crystal & symmetry & system & theory & remark & result \\
\hline
single Ni atom adsorbed at a close-packed step of Mo(110) & - & - & DFT (PBEsol) & the same calculation in r2SCAN+rVV10 missed its lab check on barriers & hopping barrier on the upper terrace 0.463 eV; hopping barrier along the step's foot 0.513 eV; barrier for descending the step by a hop, from its upper edge 0.861 eV; Ehrlich-Schwoebel barrier by a hop (descent saddle less terrace saddle) 0.568 eV; barrier for descending the step by exchange, from its upper edge 0.932 eV; Ehrlich-Schwoebel barrier by exchange (descent saddle less terrace saddle) 0.639 eV \\
the gas-phase dissociation SiF2(OtBu) → SiF2 + OtBu & - & - & r2SCAN-D4//ωB97X-D3(BJ) & not checked against measurements & bond dissociation energy at 0 K 3.10 eV \\
orthorhombic Hf0.5Zr0.5O2 capacitor with W(001) electrodes and 6.0 excess oxygen atoms per nm² & - & W atom (bonded to 2 O at 1.98 to 2.13 Å and 7 W at 2.70 to 3.27 Å; in the electrode's outer plane that the polarization points away from) in a stack & r2SCAN ΔSCF & atoms' shifts narrowly missed their lab check; one small model of the interface; the stack has a lower, rebuilt form & core-level W 4f7/2 binding energy (from the Fermi level, calibrated to one measured line) 31.63 eV; core-level W 4f binding-energy shift (relative to the mean line inside the electrode) 0.65 eV \\
CH3NCH* → CH3N* + CH* on the Si-terminated ZrSi2(021) surface (c < a < b) & - & - & harmonic transition-state theory on rev-vdW-DF2 & this method missed its lab check on barriers & log10 of the forward rate constant in s⁻¹ (200 °C) 3.8; log10 of the forward rate constant in s⁻¹ (300 °C) 5.3; log10 of the forward rate constant in s⁻¹ (400 °C) 6.4; log10 of the backward rate constant in s⁻¹ (300 °C, per site at unit coverages) -4.1 \\
F-loss channel forming SiF2(SH)⁻ in DEA to gaseous SiF3(SH) & - & - & r2SCAN-D4//ωB97X-D3(BJ) & not checked against measurements & thermochemical threshold energy at 0 K 4.57 eV \\
zinc-blende GeSi & - & manganese replacing germanium, ordered supercell, q = 0, 3 unpaired spins, defect density 1e20 cm⁻³ & r2SCAN + T-matrix and Boltzmann transport & this method missed its lab check; leaves out scattering by the defect's spin or reorientation; rough, as its electronic state depends on the k-points; the real, disordered material conducts heat much less well & lattice thermal conductivity at 300 K (free paths limited by boundaries to 20 nm) 7.27 W/(m K); lattice thermal conductivity at 300 K (free paths limited by boundaries to 100 nm) 13.5 W/(m K); lattice thermal conductivity at 300 K (free paths limited by boundaries to 1000 nm) 19.3 W/(m K) \\
a single W adatom on bare GaN(10-10) & - & - & DFT (PBEsol) & the same calculation in r2SCAN+rVV10 missed its lab check on metal adatoms; the adatom is metastable, as it's lower once it enters or rearranges the surface; functionals disagree on its spin & adsorption energy from the free atom (negative if bound) -4.929 eV \\
gaseous InCl(OMe) & - & name: chloro(methoxo)indium & B2GP-PLYP-D3(BJ)//ωB97X-D3(BJ) & not checked against measurements & vertical ionization energy 8.62 eV; adiabatic ionization energy 7.76 eV; vertical electron affinity 2.36 eV; adiabatic electron affinity 2.99 eV; anion vertical detachment energy 3.41 eV \\
gas-phase dissociative electron attachment e⁻ + Hf(MeCp)Me(OMe) → Hf(MeCp)Me⁻ + OCH3 & - & - & ωB97M-V//ωB97X-D3(BJ) & not checked against measurements & thermochemical threshold energy at 0 K 4.82 eV \\
loss of one H atom from adsorbed HCOOH to the Ir(211) surface, leaving COOH* and H* & - & - & RPBE//rev-vdW-DF2 & the saddle is mainly another motion than the bond's breaking & activation barrier from the adsorbed reactant 0.21 eV; energy of the transition state relative to the gas-phase reactant -0.27 eV \\
ZnO & - & silver replacing zinc next to a hydrogen interstitial defect, charge 0, Cs symmetry, local vibrational mode: the 4th highest of 4, mostly of atoms other than the defect's H, in a phonon gap & DFT (r2SCAN) & its lab check passed, but had no case like this & harmonic wavenumber 360 cm-1; harmonic wavenumber (D in place of the defect's H) 352 cm-1; harmonic wavenumber (¹⁸O in place of ¹⁶O at an O 0.98 Å from the defect's H) 344 cm-1 \\
monoclinic ZrO2 & P21/c & vacancy of O next to interstitial H, charge -2, spin 1/2, on the O site with 4 Zr at a mean 2.21 Å, about C1 symmetry, nucleus: Zr with 6 O at 2.08 to 2.27 Å, 3.44 Å from the atom with the most spin & DD-PBE0 on HSE06 geometries & hardly checked against measurements for such a metal; the orbital term is left out, and may be large; the isotropic part lacks core polarization & axial ⁹¹Zr hyperfine coupling b (A∥ = a + 2b) -6.41 MHz \\
α-cristobalite SiO2(101) with 4.9 single silanols per nm² & - & reaction O-Mo(NtBu)2(NMe2)* + H2O → O-Mo(NtBu)(NHtBu)(NMe2)(OH)* (addition across a double bond; following O-H* + Mo(NtBu)2(NMe2)2 → O-Mo(NtBu)2(NMe2)* + HNMe2; the grafted Mo is bonded to one O of the surface), 1.63 nm² cell & RPBE//r2SCAN+rVV10 & not checked against measurements & adsorption energy before reaction (negative if bound) 0.13 eV; reaction energy (from the separated reactants to the product) 1.11 eV; reaction energy (from the separated reactants to the product, at the best site found) 0.44 eV \\
reaction MoOCl4(g) + 11/4 SiH3CH3(g) → MoSi2(s) + 3/4 SiCl4(g) + CO(g) + 17/4 H2(g) + 7/4 CH4(g) + HCl(g) & - & - & rev-vdW-DF2 & this method missed its lab check, putting depositions too far uphill & electronic reaction energy -1.30 eV; reaction free energy with each gas at 1 bar (200 °C) -4.19 eV; reaction free energy with each gas at 1 bar (300 °C) -4.72 eV; reaction free energy with each gas at 1 bar (400 °C) -5.26 eV \\
ZnInGaO4 & R3m, rhombohedral & germanium replacing indium, ordered host, defect in charge state +1 & hybrid DFT (HSE06) & its small supercell probably lowers the symmetry & on-site force constant of Ge (softest direction) 17.2 eV/Å²; on-site force constant of Ge (intermediate direction) 23.3 eV/Å²; on-site force constant of Ge (stiffest direction) 23.3 eV/Å² \\
PH3 adsorbate on a bare germanium (100) substrate, p(2×2) buckled-dimer surface & - & intact molecule, surface coverage 0.78 nm^-2 & r2SCAN+rVV10 & this method missed its lab check & adsorption energy (negative if bound) -1.04 eV \\
gaseous RhMe(CO)2⁻ & - & doublet, anion of: dicarbonyl(methyl)rhodium & ωB97X-D3(BJ) & - & lowest Hirshfeld spin population on one carbonyl ligand 0.07; highest Hirshfeld spin population on one carbonyl ligand 0.22 \\
aqueous cleavage of the Hf-O bond of Hf(OH)3-OZr(OH)3 (a cluster model of doped or mixed HfO2) by F⁻ & - & extra explicit waters: 3, etchant: 1 M, path: new group binds to the metal first & ωB97M-V/SMD//B3LYP-D4 & this method missed its lab check; includes the metal's uptake of water; the metal may hold too few waters; forms with a further bridge, which can be much lower, were left out & Gibbs energy of the reactant complex relative to the separated reactants (25 °C) -28.1 kJ/mol; Gibbs energy of the first transition state relative to the separated reactants (Hf-F forms, 25 °C) -15.2 kJ/mol; Gibbs energy of the first intermediate relative to the separated reactants (with the bond whole and a new group other than water on the metal, 25 °C) -96.2 kJ/mol; Gibbs energy of the second transition state relative to the separated reactants (2 H transfers, 25 °C) -54.4 kJ/mol; Gibbs energy of the second intermediate relative to the separated reactants (with the bond whole and a new group other than water on the metal, 25 °C) -97.5 kJ/mol; Gibbs energy of the third transition state relative to the separated reactants (Hf-O breaks, 25 °C) -36.7 kJ/mol \\
Si on the Al site at the 180° domain boundary on the (10-10) plane in wurtzite AlN & - & zigzag inversion domain boundary IDB*, +2% biaxial strain in the basal plane, charge state +1, one defect per 93 Å² of wall area & r2SCAN+rVV10 & - & shortest bond of Si (at its best place at the wall) 1.78 Å; Bader charge of Si (at its best place at the wall) 3.15 e; shortest bond of Si (in its preferred domain) 1.78 Å; Bader charge of Si (in its preferred domain) 3.14 e \\
amorphous In-Ga-Zn-O (In:Ga:Zn = 2:2:1) & - & O atom (bonded to 3 In and 1 Ga at 1.88 to 2.43 Å), no defects, quench #7 & DFT (r2SCAN) & such values missed their lab check; a learned potential made the glass & quadrupole coupling C_Q of ¹⁷O -3.22 MHz; field-gradient asymmetry η 0.61 \\
gas-phase ion-pair formation e⁻ + RuEt(CO)2 → Ru(CO)2⁻ + C2H5⁺ + e⁻ & - & - & PBE0-D3(BJ)//ωB97X-D3(BJ) & not checked against measurements & thermochemical threshold energy at 0 K 9.34 eV \\
an isolated pair of neutral Os atoms & - & lowest electronic state found, spin-unrestricted & scalar-relativistic PBE0 & unlike r2SCAN's & net number of unpaired spins (0.9 Å apart) 4 \\
clean Al-adatom-reconstructed AlN(0001)-2×2 & - & reaction Al(CH3)3(g) → Al(CH3)2* + CH3* (dissociative adsorption; Al(CH3)2 goes to the Al rest atom and CH3 to the Al adatom) at an adatom and the nearest rest atom (bare Al and bare Al), 1.00 nm² supercell & r2SCAN+rVV10 & - & zero-point correction to the reaction energy (from the separated reactants to the product) -0.01 eV \\
clean W(110) & - & inhibitor layer of 1-hexyne (bound by BuCCH → C6H9* + ½ H2), 1.48 nm² supercell & rev-vdW-DF2//r2SCAN+rVV10 & r2SCAN+rVV10 missed its lab check on layers' densities and losses & reaction energy per added molecule (from 0 to 0.7 per nm²) -3.80 eV; reaction energy per added molecule (from 0.7 to 1.3 per nm²) -3.92 eV; reaction energy per added molecule (from 1.3 to 2 per nm²) -3.89 eV; reaction energy per added molecule (from 2 to 2.7 per nm²) -4.08 eV; reaction energy per added molecule (from 2.7 to 3.4 per nm²) -3.72 eV; reaction energy per added molecule (from 3.4 to 4 per nm²) -3.42 eV \\
sinoite (Si2N2O) & - & carbon replacing nitrogen next to phosphorus replacing silicon, charge 0, atom: C with 1 P at 1.65 Å and 2 Si at 1.78 Å, part of the defect & DFT (r2SCAN) & - & Bader charge of C (ground state) -2.58 e \\
Zn-decorated (10-13)[1-210] symmetric tilt grain boundary in hcp Ru & - & substituted for Ru, areal solute concentration 1.5 atoms/nm² & DFT (r2SCAN) & - & shortest Zn-Ru distance 2.52 Å; Bader charge of the Zn solute 0.28 e; expansion normal to the boundary, relative to the clean one 0.00 Å \\
amorphous Ga2O3 (a-Ga2O3) & - & Ga atom (bonded to 5 O at 1.82 to 2.13 Å), no defects, quench #3 & LAK on r2SCAN geometries & such values missed their lab check; a learned potential made the glass & quadrupole coupling C_Q of ⁷¹Ga -25.0 MHz \\
ScB12 & Fm-3m & - & rev-vdW-DF2 & not checked against measurements & formation energy -0.23 eV/atom \\
SiH(NMe2)3 adsorbed on hydroxylated monoclinic HfO2(-111), with 2.3 terminal OH, 2.3 bridging OH and 2.3 H2O per nm² & - & intact molecule, surface coverage 0.76 nm^-2 & RPBE-D3//r2SCAN+rVV10 & not checked against measurements & adsorption energy (negative if bound) -0.87 eV \\
gas-phase dissociation GeMe(OMe)2 → GeMe(OMe) + OCH3 & - & - & B2GP-PLYP-D3(BJ)//ωB97X-D3(BJ) & not checked against measurements & bond dissociation energy at 0 K 2.18 eV \\
fragmentation of gaseous ZrCl2(NH2) into ZrCl2 and NH2⁻ upon electron capture & - & - & r2SCAN-D4//ωB97X-D3(BJ) & not checked against measurements & thermochemical threshold energy at 0 K 3.89 eV \\
Ti on the Zn site at the 180° domain boundary on the (21-30) plane in wurtzite ZnO & - & array of kinks spaced 2.5 cells apart on an IDB*, wall moves as the kinks move, defect of charge +2, wall area 89 Å²/defect & r2SCAN+rVV10 & not checked against measurements; uncorrected for its images' field, which can attract the wall & barrier for the wall to step through the defect (easier direction) 0.170 eV; barrier for the wall to step through the defect (harder direction) 0.176 eV; highest overall climb for the wall to pass the defect (easier direction) 0.634 eV; highest overall climb for the wall to pass the defect (harder direction) 0.634 eV \\